Simulation summary

amorphous HfO₂ surface with an OH density of 6.7 nm⁻², reaction O-H* + HfCpCl3 → O-HfCl3* + CpH (HfCpCl3 = trichloro(cyclopentadienyl)hafnium) at a full inhibitor layer of butanethiol (bound by BuSH + OH* → C4H9S* + H2O; 3.3 per nm²), 1.19 nm² supercell by optB88-vdW//r2SCAN+rVV10 (remark: not checked against measurements; a surface atom is drawn up, over an unknown barrier; one patch of a glass that a learned potential made) => adsorbed-product state energy with respect to the isolated reactants -0.04 eV